Computed values

MGGAC gives a (100)-oriented tetragonal SrRuSi3 surface (I4mm) (8.4 Å slab) an E_vac − E_F of 3.55 eV.
DFT (r2SCAN) predicts that As_S (site 1 of 2) in orthorhombic ordered PbS0.5Se0.5 (Pmmm) (1/6 substitution) has a lattice parameter a of 4.266 Å, a cell length b of 6.081 Å, a length of lattice vector c of 12.94 Å, an average distance from the dopant site to its 6 nearest neighbors of 2.988 Å and a relative change in mean atomic volume of -0.344 %.
DFT (PBEsol) predicts that a (110)-oriented tetragonal Sc3Ru2Al surface (P4/mmm) (6.9 Å slab) has an E_surf of 1.92 J m⁻².
In the lab, ZrAl3 (Pm-3m) shows a = 4.08 Å (L1_2). In the lab, ZrAl3 (I4/mmm) shows a density of 4.098 g/cm³ (X-ray density). DFT (r2SCAN) gives cubic zirconium trialuminide a lattice parameter a of 4.083 Å, a density of 4.200 g cm⁻³, a mean NN distance of 2.887 Å and a mean bond length at the Zr site for 12-fold coordination of 2.887 Å.
v2-sregTM predicts that the (100) surface of PdAuAg4 (C2/m) (17.0 Å film) has an E_vac − E_F of 4.26 eV.
vdW-DF-cx predicts that tetragonal Cd4ZrSc3Bi4 (I-42m) (remark: doubtful: it includes the strain energy of another functional's geometry) has a formation energy from the elements of -0.33 eV per atom.
PET-OMat-S (machine-learned potential) gives neutral I_As in tetragonal Cd4AsSe2I (I-42m) (32-atom supercell, elemental reference states) a defect formation enthalpy ΔH_f of 0.62 eV.
DFT (r2SCAN) gives neutral Li_i in trigonal sodium hexafluorotitanate (P-31m) (calculated in a cell of 27 atoms) a max. displacement of host atoms of 0.433 Å.